We ran r2SCAN+U on In11 Mo12 O48 Y1 in Cmmm and found that its compression modulus is 204 GPa.
We ran r2SCAN on Al2 O4 Sn1 in Ama2 and found that its compression modulus is 65 GPa.